DFT results

1. Sr2RhPt3Sb4 in P-4m2: r2SCAN mean Bader charge (Sr) 1.45 e, mean Bader charge (Rh) -0.62 e, mean Bader charge (Pt) -1.12 e, mean Bader charge (Sb) 0.27 e
2. orthorhombic Ti3PdZn2 in Pmmm: r2SCAN magnetic moment 0.0 μB/atom
3. orthorhombic BaSr3Ir in Cmcm: r2SCAN+rVV10 states at the Fermi level 0.62 per eV per atom
4. trigonal Mg3PdCu2 in P-3m1: r2SCAN interband ε2 (3 eV) 5.5, interband ε2 (5 eV) 4.5